Compound & Space group & Case & Functional & Remark & Result \\
\hline
amorphous HfO2 on amorphous InGaZn4O7 & - & O atom (bonded to 1 Ga at 1.88 Å, 1 In at 2.13 Å and 1 Hf at 2.15 Å; bonded to the added Hf; 3.3 Å into the amorphous InGaZn4O7 from the interface) at Hf on Zn's site with added H (charge +3; 3.5 Å into the amorphous InGaZn4O7 from the interface) in a stack & r2SCAN ΔSCF on HSE06 geometries & atoms' shifts narrowly missed their lab check; one small model of the interface; includes a wider rearrangement of the stack & O 1s chemical shift relative to the same atom in the absence of the defect 0.45 eV \\
amorphous HfO2 on amorphous In2O3 & - & O atom (bonded to 1 H at 1.05 Å, 2 Hf at 2.15 Å and 1 In at 2.26 Å; bonded to the added H; 1.7 Å into the amorphous HfO2 from the interface) at Al on In's site with added H (charge +1; 1.0 Å into the amorphous HfO2 from the interface) in a stack & HSE06 ΔSCF & atoms' shifts narrowly missed their lab check; one small model of the interface & O 1s chemical shift relative to the same atom in the absence of the defect 1.69 eV \\
low-density a-InGaZnO$_{4}$ (ρ = 4.75 g/cm³) & - & O atom (neighbours Ga at 1.84 Å (which has 4 O), In at 2.12 Å (3 O), Zn at 2.13 Å (4 O), In at 2.21 Å (6 O); 3.18 Å from the defect) at an O vacancy holding one H (charge -1; as H on metal; the missing O was bonded to 3 In; nearest metals In at 1.7 Å, In at 1.7 Å, In at 2.2 Å, Zn at 3.1 Å and Zn at 3.3 Å) & HSE06 ΔSCF on r2SCAN geometries & not checked against measurements; a learned potential made the glass; it may ionize in a larger cell; metals trap two of the electrons, and in HSE06 such forms are almost never as stable as charge +1; without the cell's charged background, about 0.2 eV higher per unit of positive charge & O 1s core-level shift (CLS) from the mean O binding energy in the pristine film -0.55 eV \\
amorphous In2O3 & - & O atom (neighbours In at 2.09 Å (which has 5 O), In at 2.15 Å (5 O), In at 2.19 Å (5 O), In at 2.31 Å (6 O)), defect-free, quenched sample 7 & LAK ΔSCF on r2SCAN geometries & not checked against measurements; a learned potential made the glass & O 1s core-level shift (CLS) from the mean O binding energy in the pristine film 0.04 eV \\
bare Co(0001) & - & O atom (bonded to 3 Co of the surface; one of 2 alike) of the adsorbed product of the step O2 → O* + O* (O2 dissociates at its O-O bond), coverage 1.19 per nm² & PBEsol ΔSCF on r2SCAN+rVV10 geometries & not checked against measurements; the product may have lower forms & O 1s BE shift from O with 2 bonded H neighbors in H$_{2}$O vapor (WF of the adsorbate-free surface added) -5.17 eV \\
alpha-quartz silicon(IV) oxide & #154 & $\mathrm{S_{O}}$-$\mathrm{Al_{Si}}$ associate, charge +3, atom: O with 1 Si at 1.77 Å, 1 S at 1.78 Å and 1 Al at 1.85 Å, 1.5 Å from the defect & PBEsol ΔSCF on r2SCAN geometries & such values missed their lab check & O 1s BE shift vs. pristine crystal 4.11 eV \\
HfO$_{2}$-on-silicon system with (001) substrate orientation & - & O atom (bonded to 3 Hf at 2.03 to 2.28 Å; 2.4 Å from the defect's centre; 2.8 Å into the amorphous HfO2 from the interface) at an O vacancy (charge 0; 2.7 Å into the amorphous HfO2 from the interface) in a stack & HSE06 ΔSCF & atoms' shifts narrowly missed their lab check; one small model of the interface & O 1s chemical shift relative to the same atom in the absence of the defect 0.09 eV \\
amorphous In-Ga oxide (In:Ga = 3:1) & - & O atom (neighbours Ga at 1.88 Å (which has 3 O), In at 2.20 Å (6 O), In at 2.20 Å (5 O), In at 2.26 Å (6 O); 3.41 Å from the defect) at an O vacancy holding one H (charge -1; as H on metal; the missing O was bonded to 3 In and 1 Ga; nearest metals Ga at 1.7 Å, In at 1.9 Å, In at 2.4 Å, In at 2.5 Å and In at 3.6 Å) & r2SCAN ΔSCF & not checked against measurements; a learned potential made the glass; it may ionize in a larger cell; metals trap two of the electrons, and in HSE06 such forms are almost never as stable as charge +1; without the cell's charged background, about 0.2 eV higher per unit of positive charge & O 1s core-level shift (CLS) from the mean O binding energy in the pristine film 0.04 eV \\
SiO$_{2}$ (nitrided) on SiC (4H polytype, (11$\bar{2}$0) plane) & - & O atom (bonded to 1 H at 0.97 Å and 2 Si at 1.74 to 1.75 Å; bonded to the added H; 3.3 Å into the amorphous SiO2 from the interface) at interstitial H (charge +1; 3.1 Å into the amorphous SiO2 from the interface) in a stack & r2SCAN ΔSCF on HSE06 geometries & atoms' shifts narrowly missed their lab check; one small model of the interface & E$_{B}$ − ⟨E$_{B}$⟩ for O 1s (average taken inside the amorphous SiO$_{2}$ without the defect) 4.05 eV \\
W(110)-(2×1)-O (θ = 1/2, 3-fold hollow sites) & - & O atom (in C5MoO5; bonded to C; one of 5 alike) of reacted Mo(CO)6 (split into C5MoO5 (on O) and CO (on W)), coverage 0.88 per nm² & RPBE ΔSCF on r2SCAN+rVV10 geometries & not checked against measurements; other products may be lower & O 1s XPS chemical shift (work function of the adsorbate-free surface added) from O bound to C in gas-phase molybdenum hexacarbonyl -2.25 eV \\
amorphous InGaZnO_x (In/Ga/Zn molar ratio 2/1/3) & - & O atom (neighbours Ga at 1.85 Å (which has 4 O), Zn at 1.99 Å (4 O), Zn at 2.05 Å (4 O), Zn at 2.06 Å (4 O)), defect-free, quenched sample 3 & HSE06 ΔSCF on r2SCAN geometries & not checked against measurements; a learned potential made the glass & O 1s core-level shift (CLS) from the mean O binding energy in the pristine film 0.68 eV \\
non-crystalline HfO$_{2}$ layer over a non-crystalline In$_{3}$GaZn$_{2}$O$_{8}$ underlayer & - & O atom (bonded to 1 Zn at 1.98 Å and 3 Hf at 2.06 to 2.55 Å; 2.1 Å from the defect's centre; 1.8 Å into the amorphous HfO2 from the interface) at an O vacancy (charge 0; 0.1 Å into the amorphous HfO2 from the interface) in a stack & PBEsol ΔSCF on HSE06 geometries & atoms' shifts narrowly missed their lab check; one small model of the interface & E$_{B}$ − ⟨E$_{B}$⟩ for O 1s (average taken inside the amorphous HfO$_{2}$ without the defect) 0.20 eV; initial-state contribution to the O 1s core-level shift relative to the mean line position inside defect-free amorphous HfO$_{2}$ 0.53 eV; final-state term in ΔE$_{B}$(O 1s), taking the interior mean of the defect-free amorphous HfO$_{2}$ as zero -0.33 eV \\